First-principles data

monoclinic zirconia, calcium-on-zirconium substitution paired with a fluorine-on-oxygen substitution, charge 0, spin 1/2, on the O site with 3 Zr at a mean 2.09 Å, about C1 symmetry, nucleus: Zr with 7 O at 2.04 to 2.35 Å, 2.06 Å from the atom with the most spin; PBEsol on HSE06 geometries (remark: this charge is never the stable one; the isotropic part is numerically unsure by about 3 MHz; the isotropic part lacks core polarization); isotropic hyperfine parameter a for zirconium-91 11.3 MHz